{"formula": "Hf2PbAs3", "sg": "P-4m2", "xc": "hybrid DFT (HSE06)", "calculated band gap [eV]": 0.0}
{"formula": "InB3N4", "sg": "P-43m", "xc": "DFT (PBEsol)", "remark": "without LO-TO splitting", "highest zone-center phonon [cm⁻¹]": 994}
{"formula": "In4Al2AsSb5", "sg": "P3m1", "case": "+2% biaxial strain in the (0001) plane", "xc": "DFT (r2SCAN)", "lattice constant a [Å]": 4.585, "lattice constant c [Å]": 21.75, "density [g/cm³]": 5.019, "mean distance to the nearest neighbour [Å]": 2.727, "shortest distance from As to its first shell of neighbours [Å]": 2.651, "longest distance from As to its first shell of neighbours [Å]": 2.750}
{"formula": "InAl4PAs4", "sg": "R3m", "xc": "DFT (PBEsol)", "lowest optical phonon at the zone centre (negative if imaginary) [cm⁻¹]": 39.65}
{"formula": "Mg2PtPd", "sg": "Cmmm", "xc": "DFT-LDA", "density of states within about 0.2 eV of the Fermi level [states/eV per atom]": 0.231, "mean Fermi velocity [10⁵ m/s]": 9.848}
{"formula": "Cd4MgZnSe5Te", "sg": "Cm", "xc": "r2SCAN+D3(BJ)", "formation energy [eV per atom]": -0.8}
{"formula": "TaCu", "sg": "Cmcm", "case": "on the lattice of TaIr", "xc": "DFT (r2SCAN)", "mean distance to the nearest neighbour [Å]": 2.640, "mean distance from the Cu site to its 11 nearest neighbours [Å]": 2.786}
{"formula": "TlOCl", "sg": "Pmmn", "xc": "r2SCAN+D3(BJ)", "volume [Å³ per atom]": 21}
{"formula": "BeZn3S3Se", "sg": "R3m", "xc": "DFT (PBEsol)", "remark": "doubtful", "mean lattice thermal conductivity at 300 K [W/(m K)]": 16.53, "lattice thermal conductivity across the c axis at 300 K [W/(m K)]": 16.05, "mean lattice thermal conductivity at 300 K with a single isotope of each element [W/(m K)]": 17.47}
{"formula": "V2NSb", "sg": "P6_3/mmc", "case": "on the lattice of V2NAs", "xc": "HISS+SOC", "remark": "doubtful: it relaxed to a cell whose proportions differ from the given one's by over 8%", "density of states within about 0.2 eV of the Fermi level [states/eV per atom]": 0.661}
{"formula": "CaPdCu4", "sg": "F-43m", "xc": "HISS", "Poisson's ratio (Hill average)": 0.316, "longitudinal speed of sound in a polycrystal [km/s]": 4.430, "transverse speed of sound in a polycrystal [km/s]": 2.299, "elastic Debye temperature [K]": 310.6}
{"formula": "RbIrTe2", "sg": "P-3m1", "xc": "PET-OMAD-S (machine-learned potential)", "elastic constant C44 [GPa]": 22.41, "Poisson's ratio (Hill average)": 0.271, "longitudinal speed of sound in a polycrystal [km/s]": 3.329, "transverse speed of sound in a polycrystal [km/s]": 1.866, "elastic Debye temperature [K]": 201.2}
{"formula": "YSc2S3", "sg": "P-3m1", "xc": "DFT (PBEsol)", "elastic constant C33 [GPa]": 149.2, "elastic constant C44 [GPa]": 89.71, "Poisson's ratio (Hill average)": 0.279, "longitudinal speed of sound in a polycrystal [km/s]": 6.574, "transverse speed of sound in a polycrystal [km/s]": 3.638, "elastic Debye temperature [K]": 459.4}
{"formula": "SiGe", "sg": "I2_12_12_1", "xc": "DFT (PBEsol)", "formation energy [eV per atom]": 0.0}
{"formula": "Mg6IrRh2", "sg": "P-3m1", "xc": "PET-OMAD-S (machine-learned potential)", "volume [Å³ per atom]": 16}
{"formula": "Mg4SnC2Sb", "sg": "P-6m2", "xc": "PET-OMAD-S (machine-learned potential)", "volume [Å³ per atom]": 18}